Simulation summary

SiC in P3m1, +1.5% biaxial strain in the (10-10) plane by EDIP (force field) => E_strained − E_unstrained 6.990 meV/atom, half-trace of the in-plane stress tensor (compression negative) 7.064 GPa
Ca3Ce3CdPb in R-3m by MACE-MPA-0 (machine-learned potential) => minimum optical phonon frequency ω_min at the Γ point (imaginary modes negative) -44.23 cm⁻¹
ScYAl2O6 in P-3m1, at 10 GPa by PBE => mean atomic volume 11 Å³ per atom
NiAs-type MnSe, +1% biaxial strain in the (0001) plane by PBE => magnetic moment 0.0 Bohr magnetons per atom
Co2PtPd in P4/mmm by SCAN => magnetic moment 1.2 Bohr magnetons per atom
GeSe, two-dimensional crystal, +3% biaxial strain in its plane by PBE => CBM depth below vacuum 3.6 eV
Ba2SnTiO6 in P4/mmm by PBEsol => ΔEf -2.8 eV atom⁻¹
GeSSe, sheet by PBEsol (remark: without LO-TO splitting) => highest phonon wavenumber at q = 0 (without LO–TO splitting) 364 cm⁻¹